Calculated properties

hexagonal diamond Si (space group P6₃/mmc), +1% strain applied along the [11̄00] axis by PW91 => min. optical phonon freq. at Γ (imag. as negative) 103.2 cm⁻¹